Simulation summary

With rev-vdW-DF2//r2SCAN+rVV10, we obtain for the etch step (*Ge)2SiCl2 → the surface without it + SiCl2(g) (SiCl2 leaving; once the site has reacted with 1 Cl2; Ge in place of three of the site's Si neighbours) on Si(100)-(2×1), with one Cl on each dimer atom (1.18 nm² cell) (remark: r2SCAN+rVV10 missed its lab check on barriers; includes the strain of a crowded layer; the saddle may be that of another motion) a kinetic barrier of 0.66 eV, a transition-state energy relative to the adsorbed products of 0.06 eV and a max_(i<j) (Ej − Ei) along the reaction path, including desorption of 0.85 eV. With scalar-relativistic r2SCAN, we obtain for an isolated pair of neutral F and Nb atoms (lowest electronic state found, head-on collision, by centre-of-mass energy) (remark: not checked against measurements) a closest-approach distance at 1000 eV of 0.452 Å and a closest-approach distance at 3000 eV of 0.2956 Å.